Relaxed structures from a DFT study of the reaction O-H* + (O)2Zr(NEtMe)2* → (O)3Zr(NEtMe)* + HNEtMe (later ligand exchange; following O-H* + Zr(NEtMe)4 → O-Zr(NEtMe)3* + HNEtMe and then O-H* + O-Zr(NEtMe)3* → (O)2Zr(NEtMe)2* + HNEtMe; the grafted Zr is bonded to four O of the surface) on hydroxylated monoclinic ZrO2(-111), with 4.5 bridging OH per nm²

They can include metastable forms, forms that only their symmetry keeps from distorting, and reference structures, such as a clean host or a free molecule. Many lattices were held, and may come from another functional. Learned potentials proposed many of the starting structures, and made any amorphous part.

A slab (9 C, 35 H, 3 N, 78 O and 37 Zr atoms), relaxed in r2SCAN+rVV10 with the first 45 atoms held:
162
Lattice="11.9703 0 0 -4.9808 11.1149 0 0 0 30" pbc="T T F"
H 0.136 2.003 6.001
H 6.455 5.707 6.001
H 0.808 9.414 6
H 7.439 2.711 6.131
H 1.79 6.416 6.131
H -3.862 10.115 6.135
O -0.314 2.757 6.399
O 6.005 6.461 6.4
O 0.357 10.167 6.4
O 7.946 3.331 6.665
O 2.297 7.037 6.664
O -3.355 10.739 6.665
O 10.665 0.424 7.316
O 5.014 4.129 7.315
O -0.636 7.834 7.316
O 4.149 0.677 7.63
O 8.146 0.699 7.563
Zr 9.684 2.355 7.648
O -1.501 4.382 7.631
O 2.496 4.404 7.561
Zr 4.033 6.059 7.648
O -3.155 8.109 7.562
O 4.819 8.087 7.63
Zr -1.617 9.764 7.648
Zr 3.741 2.632 8.046
Zr -1.91 6.337 8.046
Zr 4.411 10.042 8.046
Zr 6.226 0.108 8.101
Zr 0.575 3.813 8.1
Zr 6.894 7.518 8.101
O 1.751 2.014 8.175
O 8.07 5.719 8.178
O 2.42 9.424 8.178
Zr 0.501 0.4 8.405
Zr 6.821 4.106 8.405
Zr 1.17 7.811 8.405
O 5.89 2.14 8.743
O 0.24 5.845 8.743
O 6.559 9.55 8.743
O -0.659 2.231 9.026
O 5.661 5.936 9.027
O 0.01 9.641 9.027
O 8.57 3.07 9.241
O 2.919 6.775 9.241
O -2.731 10.48 9.241
O 3.785 2.987 9.994
O -1.847 6.72 10
O 4.464 10.419 9.978
O 6.669 0.196 10.309
O 1.035 3.89 10.341
O 7.36 7.595 10.318
O 0.251 0.316 10.543
O 6.564 4.022 10.544
O 0.915 7.725 10.549
Zr 5.555 2.029 10.839
Zr 6.238 9.436 10.84
Zr -0.105 5.751 10.887
O -1.401 4.17 11.031
O 4.922 7.879 11.039
O 4.247 0.459 11.082
Zr -0.282 2.331 11.166
Zr 6.046 6.044 11.161
Zr 2.973 7.255 11.249
Zr 0.399 9.746 11.177
Zr 8.618 3.559 11.254
Zr -2.682 10.939 11.288
O 9.731 1.741 11.385
O 4.076 5.425 11.387
O -1.548 9.139 11.436
Zr 8.427 0.171 11.562
Zr 2.77 3.859 11.595
Zr -2.841 7.557 11.612
O 1.782 1.829 11.929
O 8.115 5.587 11.893
O 2.46 9.289 11.862
O 7.29 1.993 12.101
O 1.656 5.704 12.132
O -3.999 9.391 12.089
O 4.554 2.912 12.436
O 5.228 10.388 12.398
O -1.079 6.608 12.497
O -0.244 2.769 13.203
O 6.067 6.427 13.178
O 0.449 10.182 13.223
O 8.96 3.624 13.38
O 3.327 7.37 13.389
O -2.372 10.994 13.558
O 8.094 0.043 13.667
O 2.418 3.736 13.692
O -3.145 7.477 13.728
Zr 7.815 5.477 14.014
Zr 2.204 9.177 14.003
Zr 1.494 1.746 14.056
Zr 7.794 2.087 14.306
Zr 2.107 5.783 14.315
O 0.931 7.588 14.343
Zr 4.59 3.272 14.369
O 6.591 3.88 14.352
O 6.327 8.825 14.437
Zr -3.665 9.41 14.37
Zr 5.22 10.654 14.353
O 0.256 0.138 14.514
Zr -1.046 6.964 14.551
O 5.845 1.491 14.811
O 9.822 1.52 14.78
Zr -1.362 3.524 14.781
O 4.167 5.203 14.772
Zr 4.954 7.247 14.765
Zr -0.566 11.047 14.834
O 0.191 5.182 14.858
O -2.338 5.408 15.017
O 3.321 1.763 15.088
O -1.478 9.05 15.113
O 3.959 9.197 15.161
O 6.752 6.405 15.742
O 1.198 10.008 15.739
O 0.383 2.609 15.779
O 8.651 3.114 16.047
O 3.077 6.842 16.025
H 7.251 7.152 16.126
H 0.877 3.308 16.224
H 1.754 10.584 16.273
H 8.172 3.862 16.426
H 2.672 7.632 16.401
O -3.782 8.943 16.391
H 1.815 0.528 16.998
H 0.71 8.159 16.98
N -1.053 7.007 17.054
H 6.144 1.458 17.23
H -1.036 4.915 17.244
Zr -2.075 8.93 17.246
N -1.151 10.956 17.194
H 0.981 6.451 17.345
H 9.352 5.673 17.371
H 2.943 1.775 17.485
C 0.305 7.298 17.526
C 2.708 0.713 17.605
C -1.574 5.781 17.676
H 0.623 10.239 18.066
C 5.668 1.272 18.196
C -0.081 11.068 18.206
H 5.007 2.118 18.406
H 0.351 7.518 18.605
H 2.441 0.523 18.655
H 7.398 9.588 18.728
H 6.443 1.262 18.968
H 7.235 7.155 19.102
C -1.482 5.678 19.192
H -0.527 10.936 19.203
N -2.637 8.978 19.262
H -1.954 4.744 19.508
H -0.45 5.66 19.55
C -4.056 9.148 19.589
H -2.008 6.506 19.67
C 7.218 7.84 19.955
H 6.172 8.017 20.227
H -0.773 8.74 20.217
H -4.157 9.869 20.418
C -1.825 8.93 20.459
H 7.703 7.344 20.799
H -1.869 9.88 21.018
H -2.137 8.138 21.157

A slab (9 C, 35 H, 3 N, 78 O and 37 Zr atoms), relaxed in r2SCAN+rVV10 with the first 45 atoms held:
162
Lattice="11.9703 0 0 -4.9808 11.1149 0 0 0 30" pbc="T T F"
H 0.136 2.003 6.001
H 6.455 5.707 6.001
H 0.808 9.414 6
H 7.439 2.711 6.131
H 1.79 6.416 6.131
H -3.862 10.115 6.135
O -0.314 2.757 6.399
O 6.005 6.461 6.4
O 0.357 10.167 6.4
O 7.946 3.331 6.665
O 2.297 7.037 6.664
O -3.355 10.739 6.665
O 10.665 0.424 7.316
O 5.014 4.129 7.315
O -0.636 7.834 7.316
O 4.149 0.677 7.63
O 8.146 0.699 7.563
Zr 9.684 2.355 7.648
O -1.501 4.382 7.631
O 2.496 4.404 7.561
Zr 4.033 6.059 7.648
O -3.155 8.109 7.562
O 4.819 8.087 7.63
Zr -1.617 9.764 7.648
Zr 3.741 2.632 8.046
Zr -1.91 6.337 8.046
Zr 4.411 10.042 8.046
Zr 6.226 0.108 8.101
Zr 0.575 3.813 8.1
Zr 6.894 7.518 8.101
O 1.751 2.014 8.175
O 8.07 5.719 8.178
O 2.42 9.424 8.178
Zr 0.501 0.4 8.405
Zr 6.821 4.106 8.405
Zr 1.17 7.811 8.405
O 5.89 2.14 8.743
O 0.24 5.845 8.743
O 6.559 9.55 8.743
O -0.659 2.231 9.026
O 5.661 5.936 9.027
O 0.01 9.641 9.027
O 8.57 3.07 9.241
O 2.919 6.775 9.241
O -2.731 10.48 9.241
O 3.784 2.986 9.995
O -1.847 6.719 10.002
O 4.463 10.419 9.977
O 6.668 0.198 10.309
O 1.034 3.891 10.342
O 7.36 7.594 10.317
O 0.251 0.315 10.543
O 6.564 4.022 10.544
O 0.913 7.724 10.549
Zr 5.554 2.029 10.839
Zr 6.238 9.436 10.84
Zr -0.107 5.751 10.889
O -1.401 4.17 11.032
O 4.922 7.879 11.039
O 4.246 0.459 11.083
Zr -0.281 2.331 11.168
Zr 6.046 6.043 11.16
Zr 2.972 7.255 11.248
Zr 0.398 9.746 11.177
Zr 8.618 3.56 11.254
Zr -2.681 10.938 11.289
O 9.731 1.743 11.386
O 4.075 5.425 11.385
O -1.548 9.136 11.437
Zr 8.426 0.172 11.561
Zr 2.77 3.858 11.596
Zr -2.842 7.556 11.614
O 1.783 1.827 11.93
O 8.117 5.586 11.892
O 2.458 9.291 11.859
O 7.291 1.996 12.102
O 1.655 5.703 12.132
O -3.998 9.389 12.088
O 4.555 2.914 12.437
O 5.227 10.389 12.393
O -1.081 6.603 12.506
O -0.242 2.772 13.203
O 6.068 6.421 13.173
O 0.445 10.181 13.223
O 8.96 3.633 13.384
O 3.322 7.371 13.383
O -2.371 10.99 13.558
O 8.09 0.044 13.663
O 2.414 3.736 13.693
O -3.145 7.472 13.733
Zr 7.815 5.477 14.015
Zr 2.2 9.177 14
Zr 1.492 1.746 14.058
Zr 7.793 2.087 14.306
Zr 2.107 5.785 14.311
O 0.928 7.587 14.34
Zr 5.22 10.654 14.349
Zr 4.59 3.27 14.37
O 6.593 3.881 14.365
O 6.327 8.828 14.428
Zr -3.663 9.411 14.371
O 0.257 0.138 14.515
Zr -1.053 6.959 14.56
O 5.844 1.491 14.812
O 9.825 1.519 14.764
Zr -1.365 3.523 14.785
O 4.165 5.203 14.76
Zr 4.952 7.251 14.756
Zr -0.567 11.042 14.839
O 0.186 5.186 14.866
O 3.32 1.761 15.088
O -2.344 5.405 15.055
O -1.476 9.043 15.126
O 3.958 9.2 15.157
O 6.738 6.423 15.728
O 1.204 10.018 15.736
O 0.379 2.608 15.781
O 8.664 3.093 16.05
O 3.099 6.847 16.017
H 7.233 7.177 16.106
H 0.873 3.303 16.234
H 1.762 10.594 16.268
H 8.202 3.841 16.448
H 2.707 7.641 16.398
O -3.785 8.955 16.383
H 0.723 8.202 16.903
H 1.815 0.553 16.999
H 1.013 6.47 17.113
N -1.033 7.035 17.114
H 6.132 1.446 17.232
H 8.463 5.788 17.211
N -1.162 10.956 17.204
H -1.088 4.934 17.319
Zr -2.096 8.935 17.273
C 0.374 7.305 17.426
H 2.957 1.786 17.489
C 2.708 0.727 17.61
C -1.439 5.834 17.857
C 9.044 5.728 18.132
H 0.609 10.227 18.074
C 5.668 1.259 18.204
C -0.09 11.06 18.216
H 5.016 2.108 18.426
H 0.545 7.432 18.508
H 6.664 8.694 18.471
H 7.076 10.406 18.521
H 8.821 4.772 18.614
H 2.436 0.543 18.66
H -0.905 5.821 18.821
H 8.712 6.532 18.797
H 6.453 1.239 18.966
C 6.896 9.524 19.142
H -0.537 10.93 19.214
N -2.644 8.96 19.294
H -0.631 8.47 19.738
H 6.022 9.72 19.768
C -3.877 9.206 20.02
C -1.599 8.603 20.235
H 7.854 8.324 20.643
H -3.719 10.033 20.737
H -1.825 7.66 20.763
H -1.456 9.379 21.007

A slab (9 C, 35 H, 3 N, 78 O and 37 Zr atoms), relaxed in r2SCAN+rVV10 with the first 45 atoms held:
162
Lattice="11.9703 0 0 -4.9808 11.1149 0 0 0 30" pbc="T T F"
H 0.136 2.003 6.001
H 6.455 5.707 6.001
H 0.808 9.414 6
H 7.439 2.711 6.131
H 1.79 6.416 6.131
H -3.862 10.115 6.135
O -0.314 2.757 6.399
O 6.005 6.461 6.4
O 0.357 10.167 6.4
O 7.946 3.331 6.665
O 2.297 7.037 6.664
O -3.355 10.739 6.665
O 10.665 0.424 7.316
O 5.014 4.129 7.315
O -0.636 7.834 7.316
O 4.149 0.677 7.63
O 8.146 0.699 7.563
Zr 9.684 2.355 7.648
O -1.501 4.382 7.631
O 2.496 4.404 7.561
Zr 4.033 6.059 7.648
O -3.155 8.109 7.562
O 4.819 8.087 7.63
Zr -1.617 9.764 7.648
Zr 3.741 2.632 8.046
Zr -1.91 6.337 8.046
Zr 4.411 10.042 8.046
Zr 6.226 0.108 8.101
Zr 0.575 3.813 8.1
Zr 6.894 7.518 8.101
O 1.751 2.014 8.175
O 8.07 5.719 8.178
O 2.42 9.424 8.178
Zr 0.501 0.4 8.405
Zr 6.821 4.106 8.405
Zr 1.17 7.811 8.405
O 5.89 2.14 8.743
O 0.24 5.845 8.743
O 6.559 9.55 8.743
O -0.659 2.231 9.026
O 5.661 5.936 9.027
O 0.01 9.641 9.027
O 8.57 3.07 9.241
O 2.919 6.775 9.241
O -2.731 10.48 9.241
O 3.785 2.988 9.995
O -1.848 6.72 10.002
O 4.464 10.42 9.977
O 6.669 0.198 10.308
O 1.034 3.891 10.342
O 7.36 7.593 10.317
O 0.251 0.315 10.543
O 6.565 4.022 10.545
O 0.913 7.723 10.549
Zr 5.553 2.029 10.84
Zr 6.239 9.435 10.839
Zr -0.108 5.751 10.889
O -1.402 4.17 11.031
O 4.922 7.878 11.039
O 4.245 0.459 11.078
Zr -0.281 2.332 11.167
Zr 6.047 6.043 11.161
Zr 2.972 7.253 11.247
Zr 0.398 9.745 11.171
Zr 8.618 3.56 11.256
Zr -2.682 10.937 11.289
O 9.731 1.743 11.388
O 4.076 5.424 11.387
O -1.547 9.137 11.436
Zr 8.426 0.173 11.56
Zr 2.77 3.858 11.597
Zr -2.842 7.557 11.617
O 1.784 1.828 11.928
O 8.116 5.587 11.895
O 2.46 9.289 11.854
O 7.289 1.995 12.104
O 1.655 5.703 12.132
O -3.999 9.388 12.087
O 4.556 2.91 12.441
O 5.224 10.384 12.393
O -1.082 6.604 12.508
O -0.241 2.776 13.2
O 6.067 6.422 13.177
O 0.447 10.189 13.213
O 8.96 3.633 13.384
O 3.324 7.367 13.384
O -2.371 10.989 13.555
O 8.089 0.044 13.663
O 2.417 3.738 13.693
O -3.146 7.474 13.739
Zr 7.818 5.478 14.015
Zr 2.204 9.175 13.991
Zr 1.493 1.748 14.053
Zr 7.791 2.085 14.312
Zr 2.106 5.784 14.315
O 0.928 7.59 14.345
Zr 5.221 10.653 14.347
Zr 4.592 3.272 14.375
O 6.595 3.882 14.36
O 6.329 8.826 14.44
Zr -3.664 9.414 14.381
O 0.254 0.143 14.497
Zr -1.049 6.96 14.563
O 9.825 1.518 14.763
Zr -1.365 3.522 14.784
O 4.164 5.202 14.775
Zr 4.951 7.25 14.76
Zr -0.568 11.04 14.826
O 5.848 1.496 14.85
O 0.19 5.187 14.87
O 3.323 1.759 15.081
O -2.34 5.405 15.053
O -1.477 9.042 15.122
O 3.958 9.197 15.153
O 6.739 6.418 15.736
O 1.209 10.021 15.713
O 0.381 2.606 15.778
O 8.671 3.094 16.047
O 3.081 6.85 16.021
H 7.23 7.165 16.127
H 0.875 3.301 16.23
H 1.761 10.632 16.211
H 8.21 3.841 16.448
H 2.687 7.652 16.384
O -3.781 9.027 16.403
H 1.848 0.558 16.938
H 0.639 8.343 16.952
N -1.034 7.04 17.099
H 8.516 5.726 17.187
N -1.141 10.961 17.211
H -0.997 4.938 17.277
H 1.054 6.662 17.28
Zr -2.074 8.946 17.273
H 2.979 1.782 17.495
C 0.32 7.447 17.501
C 2.712 0.722 17.589
H 5.507 1.065 17.686
C -1.388 5.813 17.828
H 0.747 10.451 17.955
C 5.011 0.154 18.065
C 9.101 5.642 18.103
H 8.913 4.658 18.543
H 2.385 0.538 18.62
H 0.393 7.644 18.586
H -0.853 5.809 18.791
H 8.745 6.404 18.799
H -4.348 10.037 18.813
H 6.726 7.748 18.957
N -2.683 8.856 19.27
C 4.731 0.335 19.553
C -3.998 9.387 19.625
H 4.184 1.256 19.766
C 6.905 8.323 19.871
H -0.827 10.611 19.95
H 5.682 0.386 20.089
H -0.988 7.973 20.148
H 5.961 8.791 20.168
C -2.013 8.261 20.405
H -3.903 10.029 20.518
H 7.194 7.628 20.664
H -2.513 7.352 20.777
H -1.952 8.961 21.256

A slab (9 C, 35 H, 3 N, 78 O and 37 Zr atoms), relaxed in r2SCAN+rVV10 with the first 45 atoms held:
162
Lattice="11.9703 0 0 -4.9808 11.1149 0 0 0 30" pbc="T T F"
H 0.136 2.003 6.001
H 6.455 5.707 6.001
H 0.808 9.414 6
H 7.439 2.71 6.131
H 1.79 6.416 6.131
H -3.862 10.115 6.135
O -0.314 2.757 6.399
O 6.005 6.461 6.4
O 0.357 10.167 6.4
O 7.946 3.331 6.665
O 2.297 7.037 6.664
O -3.355 10.739 6.665
O 10.665 0.424 7.316
O 5.014 4.129 7.315
O -0.636 7.834 7.316
O 4.15 0.677 7.63
O 8.146 0.699 7.563
Zr 9.684 2.355 7.648
O -1.501 4.382 7.631
O 2.496 4.404 7.561
Zr 4.033 6.059 7.648
O -3.154 8.109 7.562
O 4.819 8.087 7.63
Zr -1.617 9.764 7.648
Zr 3.741 2.632 8.046
Zr -1.91 6.337 8.046
Zr 4.411 10.042 8.046
Zr 6.226 0.108 8.101
Zr 0.575 3.813 8.1
Zr 6.894 7.518 8.101
O 1.75 2.014 8.175
O 8.07 5.719 8.178
O 2.42 9.424 8.178
Zr 0.501 0.4 8.405
Zr 6.821 4.106 8.405
Zr 1.17 7.811 8.405
O 5.89 2.14 8.743
O 0.24 5.845 8.743
O 6.559 9.55 8.743
O -0.659 2.231 9.026
O 5.661 5.936 9.027
O 0.01 9.641 9.027
O 8.57 3.07 9.241
O 2.919 6.775 9.241
O -2.731 10.48 9.24
O 3.793 3.009 9.978
O -1.864 6.693 9.994
O 4.471 10.425 10.002
O 6.69 0.183 10.318
O 1.018 3.903 10.307
O 7.355 7.596 10.342
O 0.242 0.314 10.547
O 6.569 4.018 10.545
O 0.915 7.726 10.545
Zr 5.566 2.023 10.841
Zr -0.094 5.733 10.839
Zr 6.213 9.459 10.891
O 4.251 0.467 11.039
O 4.92 7.874 11.033
O -1.408 4.164 11.082
Zr -0.277 2.336 11.171
Zr 6.042 6.036 11.167
Zr 0.396 9.747 11.161
Zr -2.68 10.961 11.247
Zr 8.614 3.523 11.291
Zr 2.972 7.264 11.255
O 9.749 1.726 11.436
O 4.082 5.446 11.388
O -1.575 9.13 11.388
Zr 8.458 0.143 11.62
Zr 2.774 3.876 11.562
Zr -2.879 7.564 11.594
O 1.787 1.88 11.855
O 8.103 5.532 11.929
O 2.465 9.292 11.895
O 7.298 1.975 12.095
O 1.64 5.699 12.104
O -3.996 9.411 12.131
O 4.553 2.969 12.398
O -1.094 6.617 12.438
O 5.236 10.309 12.505
O -0.225 2.777 13.212
O 6.079 6.475 13.202
O 0.415 10.13 13.176
O 3.309 7.336 13.384
O -2.329 11.075 13.384
O 8.924 3.577 13.557
O 8.156 0.066 13.743
O 2.437 3.748 13.665
O -3.235 7.444 13.689
Zr 1.53 1.768 13.994
Zr 2.165 9.182 14.015
Zr 7.811 5.453 14.054
O 0.257 0.181 14.349
Zr 2.141 5.792 14.313
Zr -3.548 9.491 14.312
Zr 7.634 1.999 14.394
Zr 4.549 3.242 14.353
Zr -1.059 6.979 14.371
O 0.944 7.587 14.361
O 5.66 1.416 14.458
O 6.576 3.843 14.516
Zr 5.268 10.666 14.57
Zr -1.243 3.633 14.82
O 0.197 5.203 14.843
O 4.174 5.221 14.767
Zr 4.956 7.228 14.784
O -1.489 8.909 14.774
Zr -0.704 10.952 14.761
O 6.508 8.889 14.864
O 3.978 9.109 15.048
O 9.824 1.641 15.131
O -2.328 5.47 15.072
O 3.284 1.787 15.156
O 0.531 2.612 15.72
O 1.086 10.119 15.732
O 6.7 6.314 15.779
O 3.022 6.803 16.048
O -2.57 10.555 16.021
H 1.577 10.866 16.124
H 1.081 3.215 16.231
H 7.194 7.008 16.231
H 2.02 0.244 16.382
O 7.532 1.573 16.427
H 2.563 7.554 16.444
H 8.115 4.171 16.867
H -0.039 0.95 16.96
N 5.294 10.735 17.046
N 10.137 3.576 17.182
H 5.273 8.631 17.235
H 2.84 9.46 17.175
Zr 9.249 1.54 17.281
H -4.585 10.386 17.271
H 9.16 5.468 17.415
C 11.613 0.039 17.487
C 8.958 4.397 17.528
H -0.12 4.789 17.505
C 4.918 9.521 17.784
C -0.666 3.972 18.01
H 0.02 3.12 18.053
C 3.438 9.393 18.084
H 11.649 0.217 18.576
H 8.621 4.213 18.556
H 3.234 8.428 18.559
H 5.47 9.506 18.737
H 3.112 10.182 18.767
H 6.866 1.942 18.874
N 8.87 1.479 19.341
C -0.964 4.42 19.437
H -1.48 5.381 19.469
C 7.489 1.713 19.745
H -1.571 3.688 19.97
H -0.018 4.537 19.972
H 7.035 0.844 20.245
H 10.782 1.331 20.162
H 7.417 2.564 20.443
C 9.734 1.282 20.49
H 4.715 10.225 20.616
H 9.602 2.119 21.201
C 4.538 11.093 21.256
H 3.522 11.02 21.65
H 5.226 11.037 22.105

A slab (9 C, 35 H, 3 N, 78 O and 37 Zr atoms), relaxed in r2SCAN+rVV10 with the first 45 atoms held:
162
Lattice="11.9703 0 0 -4.9808 11.1149 0 0 0 27.5" pbc="T T F"
H 0.136 2.003 6.001
H 6.455 5.707 6.001
H 0.808 9.414 6
H 7.439 2.711 6.131
H 1.79 6.416 6.131
H -3.862 10.115 6.135
O -0.314 2.757 6.399
O 6.005 6.461 6.4
O 0.357 10.167 6.4
O 7.946 3.331 6.665
O 2.297 7.037 6.664
O -3.355 10.739 6.665
O 10.665 0.424 7.316
O 5.014 4.129 7.315
O -0.636 7.834 7.316
O 4.149 0.677 7.63
O 8.146 0.699 7.563
Zr 9.684 2.355 7.648
O -1.501 4.382 7.631
O 2.496 4.404 7.561
Zr 4.033 6.059 7.648
O -3.155 8.109 7.562
O 4.819 8.087 7.63
Zr -1.617 9.764 7.647
Zr 3.741 2.632 8.046
Zr -1.91 6.337 8.046
Zr 4.411 10.042 8.046
Zr 6.226 0.108 8.101
Zr 0.575 3.813 8.1
Zr 6.894 7.518 8.101
O 1.751 2.014 8.175
O 8.07 5.719 8.178
O 2.42 9.424 8.178
Zr 0.501 0.4 8.405
Zr 6.821 4.106 8.405
Zr 1.17 7.811 8.405
O 5.89 2.14 8.743
O 0.24 5.845 8.743
O 6.559 9.55 8.743
O -0.659 2.231 9.026
O 5.661 5.936 9.027
O 0.01 9.641 9.027
O 8.57 3.07 9.241
O 2.919 6.775 9.241
O -2.731 10.48 9.241
O 3.784 2.985 9.995
O -1.847 6.719 10.001
O 4.464 10.419 9.977
O 6.668 0.198 10.308
O 1.035 3.891 10.342
O 7.36 7.594 10.317
O 0.251 0.315 10.543
O 6.564 4.022 10.544
O 0.912 7.723 10.55
Zr 5.554 2.029 10.84
Zr 6.237 9.435 10.841
Zr -0.105 5.751 10.889
O -1.4 4.17 11.034
O 4.922 7.879 11.042
O 4.246 0.459 11.084
Zr -0.28 2.331 11.17
Zr 6.045 6.042 11.16
Zr 2.972 7.255 11.249
Zr 0.398 9.746 11.176
Zr 8.62 3.561 11.254
Zr -2.682 10.938 11.288
O 9.732 1.743 11.388
O 4.074 5.425 11.387
O -1.548 9.137 11.437
Zr 8.426 0.172 11.56
Zr 2.769 3.858 11.597
Zr -2.841 7.555 11.614
O 1.782 1.827 11.932
O 8.117 5.586 11.891
O 2.458 9.291 11.857
O 7.291 1.997 12.102
O 1.654 5.702 12.134
O -3.998 9.389 12.088
O 4.555 2.914 12.437
O 5.227 10.389 12.394
O -1.081 6.603 12.506
O -0.244 2.77 13.205
O 6.067 6.418 13.172
O 0.444 10.178 13.221
O 8.96 3.633 13.383
O 3.321 7.371 13.383
O -2.373 10.992 13.557
O 8.09 0.043 13.662
O 2.413 3.735 13.694
O -3.145 7.471 13.731
Zr 7.815 5.477 14.013
Zr 2.199 9.176 13.998
Zr 1.49 1.746 14.061
Zr 7.793 2.086 14.305
Zr 2.105 5.783 14.314
O 0.929 7.586 14.344
Zr 4.59 3.27 14.37
O 6.594 3.881 14.368
O 6.326 8.826 14.425
Zr -3.664 9.411 14.368
Zr 5.22 10.652 14.35
O 0.257 0.137 14.523
Zr -1.053 6.96 14.559
O 5.843 1.489 14.808
O 9.823 1.518 14.765
Zr -1.367 3.523 14.789
O 4.165 5.202 14.761
Zr 4.951 7.25 14.755
Zr -0.569 11.042 14.835
O 0.186 5.186 14.871
O 3.32 1.761 15.089
O -2.345 5.406 15.053
O -1.478 9.042 15.123
O 3.957 9.199 15.158
O 6.738 6.424 15.725
O 1.202 10.017 15.733
O 0.378 2.608 15.785
O 8.668 3.096 16.048
O 3.098 6.845 16.019
H 7.233 7.179 16.101
H 0.871 3.303 16.237
H 1.762 10.593 16.264
H 8.207 3.845 16.444
H 2.707 7.641 16.396
O -3.788 8.948 16.377
H 0.718 8.213 16.92
H 1.807 0.54 16.995
H 1.019 6.483 17.128
N -1.032 7.033 17.111
H 6.129 1.449 17.217
H 8.462 5.793 17.205
N -1.167 10.952 17.198
H -1.087 4.931 17.3
Zr -2.099 8.931 17.269
C 0.371 7.311 17.438
H 2.945 1.779 17.485
C 2.7 0.719 17.605
C -1.438 5.827 17.845
C 9.046 5.721 18.122
H 0.608 10.234 18.069
C 5.66 1.267 18.188
C -0.093 11.065 18.207
H 5.003 2.115 18.401
H 0.53 7.437 18.522
H 6.653 8.656 18.452
H 7.045 10.373 18.5
H 8.822 4.76 18.595
H 2.429 0.534 18.655
H -0.902 5.807 18.808
H 8.718 6.518 18.798
H 6.44 1.256 18.954
C 6.875 9.49 19.122
H -0.537 10.938 19.207
N -2.656 8.955 19.287
H -0.641 8.488 19.749
H 5.997 9.677 19.746
C -3.898 9.189 20.004
C -1.615 8.613 20.239
H 7.842 8.306 20.629
H -3.754 10.019 20.72
H -1.834 7.67 20.767
H -1.487 9.393 21.009

A slab (6 C, 26 H, 2 N, 78 O and 37 Zr atoms), relaxed in r2SCAN+rVV10 with the first 45 atoms held:
149
Lattice="11.9703 0 0 -4.9808 11.1149 0 0 0 27.5" pbc="T T F"
H 0.136 2.003 6.001
H 6.455 5.707 6.001
H 0.808 9.414 6
H 7.439 2.711 6.131
H 1.79 6.416 6.131
H -3.862 10.115 6.135
O -0.314 2.757 6.399
O 6.005 6.461 6.4
O 0.357 10.167 6.4
O 7.946 3.331 6.665
O 2.297 7.037 6.664
O -3.355 10.739 6.665
O 10.665 0.424 7.316
O 5.014 4.129 7.315
O -0.636 7.834 7.316
O 4.149 0.677 7.63
O 8.146 0.699 7.563
Zr 9.684 2.355 7.648
O -1.501 4.382 7.631
O 2.496 4.404 7.561
Zr 4.033 6.059 7.648
O -3.155 8.109 7.562
O 4.819 8.087 7.63
Zr -1.617 9.764 7.647
Zr 3.741 2.632 8.046
Zr -1.91 6.337 8.046
Zr 4.411 10.042 8.046
Zr 6.226 0.108 8.101
Zr 0.575 3.813 8.1
Zr 6.894 7.518 8.101
O 1.751 2.014 8.175
O 8.07 5.719 8.178
O 2.42 9.424 8.178
Zr 0.501 0.4 8.405
Zr 6.821 4.106 8.405
Zr 1.17 7.811 8.405
O 5.89 2.14 8.743
O 0.24 5.845 8.743
O 6.559 9.55 8.743
O -0.659 2.231 9.026
O 5.661 5.936 9.027
O 0.01 9.641 9.027
O 8.57 3.07 9.241
O 2.919 6.775 9.241
O -2.731 10.48 9.241
O 3.782 2.973 9.995
O -1.852 6.726 10.003
O 4.467 10.427 9.977
O 6.665 0.193 10.316
O 1.03 3.904 10.337
O 7.358 7.589 10.316
O 0.241 0.316 10.544
O 6.562 4.02 10.544
O 0.91 7.726 10.544
Zr 5.553 2.031 10.845
Zr 6.238 9.43 10.841
Zr -0.115 5.76 10.891
O -1.406 4.175 11.031
O 4.924 7.866 11.032
O 4.254 0.453 11.127
Zr -0.279 2.343 11.168
Zr 6.052 6.042 11.168
Zr 2.981 7.223 11.221
Zr 0.389 9.745 11.175
Zr 8.616 3.562 11.258
Zr -2.702 10.946 11.288
O 9.738 1.738 11.396
O 4.081 5.413 11.373
O -1.547 9.15 11.446
Zr 8.437 0.181 11.558
Zr 2.762 3.857 11.596
Zr -2.848 7.561 11.629
O 2.487 9.263 11.817
O 1.766 1.851 11.907
O 8.112 5.582 11.888
O 7.297 1.997 12.099
O 1.653 5.718 12.134
O -4.002 9.388 12.068
O 4.544 2.905 12.438
O 5.199 10.332 12.414
O -1.072 6.635 12.506
O -0.257 2.801 13.204
O 6.065 6.431 13.191
O 0.537 10.134 13.269
O 8.956 3.641 13.387
O 3.342 7.348 13.371
O -2.421 11.045 13.515
O 8.081 0.022 13.661
O 2.413 3.748 13.677
O -3.216 7.45 13.73
Zr 2.288 9.118 13.884
Zr 7.823 5.472 14.019
Zr 1.458 1.77 14.054
Zr 7.773 2.087 14.317
Zr 2.106 5.779 14.337
O 0.211 0.146 14.378
Zr 4.576 3.265 14.376
O 6.581 3.872 14.359
Zr -3.66 9.429 14.399
Zr 5.209 10.656 14.368
O 0.983 7.653 14.487
Zr -1.05 6.984 14.57
O 6.318 8.823 14.587
O 5.834 1.462 14.734
Zr -0.642 11.099 14.708
O 9.801 1.518 14.763
Zr -1.375 3.538 14.797
O 0.196 5.195 14.817
O 4.17 5.193 14.754
Zr 4.961 7.228 14.794
O -1.517 9.021 14.876
O 3.264 1.797 15.115
O -2.339 5.424 15.067
O 3.896 9.18 15.167
O 0.343 2.567 15.76
O 6.735 6.35 15.77
O 8.657 3.122 16.039
O 3.119 6.797 16.046
H 7.232 7.052 16.217
H 0.849 3.011 16.446
H 8.187 3.868 16.432
H 2.708 7.583 16.422
O -3.59 9.393 16.413
O -0.485 10.652 16.615
H -0.585 4.591 17.045
N -1.007 7.194 17.003
H 0.799 8.29 17.182
Zr -1.79 9.258 17.154
H 9.235 6.071 17.343
H 0.999 6.552 17.407
C 0.323 7.393 17.602
C -1.762 6.223 17.819
C -1.065 4.876 17.986
H -1.77 4.097 18.283
H -0.27 4.917 18.736
H 0.258 7.528 18.693
H -1.945 6.646 18.821
H 7.305 9.412 18.824
H 7.856 7.737 18.929
N -1.938 9.431 19.223
H 0.035 10.183 19.196
C 7.695 8.653 19.507
C -0.754 9.921 19.91
C -2.991 9.122 20.169
H 6.935 8.437 20.262
H -0.974 10.826 20.497
H -0.344 9.172 20.609
H -3.209 10.014 20.785
H -2.64 8.353 20.883
